First-principles data

Hf0.5Zr0.5O2:Si (polar orthorhombic, Pca2_1) with Si on 3.12% of cation sites and 1.56% of O sites vacant, the vacancies uncompensated, stress-free, one quasi-random Zr16Hf15SiO63 cell, uniform polarization reversal with oxygen crossing the cation planes, through Pbcm by PBEsol (remark: not checked against measurements) -> switching barrier Eb 141.8 meV per formula unit, total energy change on polarization reversal with the dopant configuration frozen 9.8 meV per formula unit, Ps = ΔP/2 along the c axis 69.2 μC/cm²
the gas-phase dissociation SnCl2(CO)⁺ → SnCl(CO)⁺ + Cl by ωB97M-V//ωB97X-D3(BJ) (remark: not checked against measurements) -> ΔE_diss(0 K) 1.33 eV